Calculated properties

Compound; Symmetry; Theory; Result
MgCd3Sb8; C222; r²SCAN+rVV10; V/N 31 Å3/atom
NaSr2Zr2TaN6; C2/m; HSE; total magnetic moment per atom 0.0 Bohr magnetons per atom